First-principles data

formula; symmetry; theory; compression modulus [GPa]
Ba3Mg2Au4Zn2; P-3m1; DFT (r2SCAN); 42